r2SCAN shifted to the HSE06 gap run on Re3Ba5O15Cl (P63cm) finished: zero-frequency electronic refractive index = 2.00, ε∞ = 4.01, refractive index n (λ = 589 nm) = 2.06, zero-frequency electronic birefringence Δn(0) = 0.072, birefringence at 589 nm = 0.086, Abbe number Vd = 25
r2SCAN shifted to the HSE06 gap run on ordered BeTe0.75Se0.25 (P-4m2) finished: zero-frequency electronic refractive index = 2.56, ε∞ = 6.55, refractive index n (λ = 589 nm) = 2.69, zero-frequency electronic birefringence Δn(0) = 0.007, birefringence at 589 nm = 0.012, direct absorption edge (α = 1 μm⁻¹) = 3.72 eV
r2SCAN shifted to the HSE06 gap run on Gd5As2O10I (C2/m) finished: zero-frequency electronic refractive index = 2.10, ε∞ = 4.42, refractive index n (λ = 589 nm) = 2.16, zero-frequency electronic birefringence Δn(0) = 0.073, birefringence at 589 nm = 0.080, Abbe number Vd = 28
r2SCAN+rVV10 shifted to the HSE06 gap run on NpCs3Se4 (Cmmm) finished: zero-frequency electronic refractive index = 2.44, ε∞ = 5.95, refractive index n (λ = 589 nm) = 2.40, zero-frequency electronic birefringence Δn(0) = 0.390, birefringence at 589 nm = 0.265, direct absorption edge (α = 1 μm⁻¹) = 1.09 eV
r2SCAN+rVV10 shifted to the HSE06 gap run on C19H24Cl2N2O9 (P1) finished: zero-frequency electronic refractive index = 1.69, ε∞ = 2.86, refractive index n (λ = 589 nm) = 1.73, zero-frequency electronic birefringence Δn(0) = 0.183, birefringence at 589 nm = 0.223, Abbe number Vd = 22
r2SCAN shifted to the HSE06 gap run on AlCu2BiS4 (I-42m) finished: zero-frequency electronic refractive index = 2.80, ε∞ = 7.83, refractive index n (λ = 589 nm) = 3.20, zero-frequency electronic birefringence Δn(0) = 0.185, birefringence at 589 nm = 0.320, direct absorption edge (α = 1 μm⁻¹) = 1.80 eV
r2SCAN shifted to the HSE06 gap run on NaOH (Pbcm) finished: zero-frequency electronic refractive index = 1.50, ε∞ = 2.24, refractive index n (λ = 589 nm) = 1.51, zero-frequency electronic birefringence Δn(0) = 0.021, birefringence at 589 nm = 0.019, Abbe number Vd = 53; vs measured: NaOH (orthorhombic, Cmcm): refractive index = 1.457 (at 589 nm, least principal value)
r2SCAN+rVV10 shifted to the HSE06 gap run on C12H12BN8O4PbRe (P-1) finished: zero-frequency electronic refractive index = 1.82, ε∞ = 3.31, refractive index n (λ = 589 nm) = 1.86, zero-frequency electronic birefringence Δn(0) = 0.083, birefringence at 589 nm = 0.088, Abbe number Vd = 29
r2SCAN shifted to the HSE06 gap run on WNa3KO5 (C2/m) finished: zero-frequency electronic refractive index = 1.75, ε∞ = 3.05, refractive index n (λ = 589 nm) = 1.78, zero-frequency electronic birefringence Δn(0) = 0.113, birefringence at 589 nm = 0.132, Abbe number Vd = 31
r2SCAN+rVV10 shifted to the HSE06 gap run on RbNaSrCl4 (P21/m) finished: zero-frequency electronic refractive index = 1.59, ε∞ = 2.52, refractive index n (λ = 589 nm) = 1.61, zero-frequency electronic birefringence Δn(0) = 0.018, birefringence at 589 nm = 0.018, Abbe number Vd = 47
r2SCAN shifted to the HSE06 gap run on K2RbCs3F6 (C2/m) finished: zero-frequency electronic refractive index = 1.48, ε∞ = 2.19, refractive index n (λ = 589 nm) = 1.49, zero-frequency electronic birefringence Δn(0) = 0.004, birefringence at 589 nm = 0.004, Abbe number Vd = 82
r2SCAN+rVV10 shifted to the HSE06 gap run on WK6P4 (P63mc) finished: zero-frequency electronic refractive index = 2.41, ε∞ = 5.79, refractive index n (λ = 589 nm) = 3.11, zero-frequency electronic birefringence Δn(0) = 0.046, birefringence at 589 nm = 0.189, direct absorption edge (α = 1 μm⁻¹) = 1.81 eV